First-principles data

According to r²SCAN + transition-state theory with r²SCAN vibrations, Lu on Si's site paired with one Si vacancy in LuSi in Cmcm (remark: this method missed its lab check on diffusion in compounds) has a base-10 logarithm of the c-axis defect diffusivity in cm²/s at 300 °C of -21.8.

According to r²SCAN + transition-state theory with r²SCAN vibrations, a native aluminum interstitial in HfAl in Cmcm (remark: this method missed its lab check on diffusion in compounds) has a log10(D$_{defect}$,b / cm² s⁻¹) at 300 °C of -15.2.

According to RPBE + transition-state theory with r²SCAN vibrations, a native scandium interstitial in ScSi in Cmcm (remark: the same calculation in r2SCAN missed its lab check on diffusion in compounds) has a base-10 logarithm of the c-axis defect diffusivity in cm²/s at 300 °C of -8.8.

At the RPBE + transition-state theory with r²SCAN vibrations level, V_Al-V_Nb divacancy in Al$_{3}$Nb in I4/mmm (D0₂₂ phase) (remark: the same calculation in r2SCAN missed its lab check on diffusion in compounds; a lower path may exist) shows a base-10 logarithm of the c-axis defect diffusivity in cm²/s at 300 °C of -29.4.